Computed values

DFT (r2SCAN) run on amorphous In-Zn mixed oxide with a molar In-to-Zn ratio of 2:1, O atom (bonded to 3 In and 1 Zn; to 2 In and 1 Zn without the defect; 2.97 Å from the defect) at an O vacancy holding one H (charge -1; as H on metal; the missing O was bonded to 3 In; nearest metals In at 1.5 Å, In at 2.1 Å, In at 2.4 Å, Zn at 2.4 Å and In at 3.6 Å) (remark: not checked against measurements; a learned potential made the glass; it may ionize in a larger cell; metals trap two of the electrons, and in HSE06 such forms are almost never as stable as charge +1; includes a lasting rearrangement of the glass; without the cell's charged background, about 0.2 eV higher per unit of positive charge; with the core hole its sign may differ) finished: O 1s BE shift (initial state only) vs. mean O BE of the defect-free film = 0.31 eV, O 1s binding energy shift in the initial-state approximation, relative to the same atom without the defect = 0.48 eV
a mean-field microkinetic model on RPBE//rev-vdW-DF2 (worse than guessing on published processes) run on thermal atomic layer deposition of Mo on Mo(110) from MoCl4 and SiH(CH3)3, with MoCl4 dosed first, doses: 10 Pa for 2 s then 100 Pa for 10 s, with 5 s purges (remark: this model missed its lab check; saturation is unsure, as dense layers rebuild the surface; no growth of Mo, with solid C favoured; that may be false, as this functional puts deposition too far uphill; not yet steady) finished: net Mo atom uptake per ALD cycle at 200 °C = 0.00 atoms/nm²
DFT (r2SCAN) run on alpha-aluminum oxide, Bi replacing Al finished: N_unpaired (q = +2) = 0.0, N_unpaired (q = +1) = 1, N_unpaired (q = 0) = 0.0, N_unpaired (q = -1) = 1, N_unpaired (q = -2) = 0.0, Bi site-projected magnetic moment inside the PAW augmentation sphere, defect charge +1 = 0.17 μ_B
scalar-relativistic Hartree-Fock run on isolated Mg⁰–Y⁰ atom pair, lowest electronic state found, spin-unrestricted (remark: unlike r2SCAN's) finished: number of excess majority-spin electrons at a distance of 0.7 Å = 5, number of excess majority-spin electrons at a distance of 0.8 Å = 5, number of excess majority-spin electrons at a distance of 0.9 Å = 5, number of excess majority-spin electrons at a distance of 1 Å = 5, number of excess majority-spin electrons at a distance of 1.1 Å = 5, number of excess majority-spin electrons at a distance of 1.6 Å = 1
HSE06 on r²SCAN+rVV10 geometries run on zinc blende AlN co-doped with 33.3% Ca and 16.7% V on the cation sites, stress-free, one quasi-random Al24Ca16V8N48 cell (remark: this method missed its lab check) finished: calculated E_gap (counting any defect levels) = 1.25 eV
HSE06-D3(BJ)//r²SCAN+rVV10 run on amorphous SiO2 with 4.1 OH per nm², reaction O-H* + Hf(NO3)4 → O-Hf(NO3)3* + HNO3 at a full inhibitor layer of (dimethylamino)trimethylsilane (bound by SiMe3(NMe2) + H* → SiC3H9* + C2H7N; 2.8 per nm²), 1.45 nm² cell (remark: not checked against measurements; one patch of a glass that a learned potential made; the slab has a lower form) finished: transition-state level, with the zero of energy at the separated reactants = 1.77 eV, surface reaction barrier starting from the adsorbed state = 2.42 eV, increase in TS energy caused by the inhibitor, relative to the uninhibited surface, each at its best site = 2.12 eV, reaction energy to the adsorbed products, relative to the separated reactants = 1.54 eV, ΔE_rxn (separated reactants → separated products) = 1.49 eV
DFT (r2SCAN) run on copper interstitial in amorphous GeS2, charge +1, mean over cells (remark: not checked against measurements; a learned potential made the glass; the guest binds to a flaw of the glass in some cells) finished: diffusion barrier for 10 Å of travel starting at the global-minimum site = 0.74 eV
r²SCAN-D4//ωB97X-D3(BJ) run on the gas-phase dissociation Zr(NEt2)2 → Zr(NEt2) + NEt2 (remark: not checked against measurements; a ground state's spin is unsure) finished: bond dissociation energy at 0 K = 3.84 eV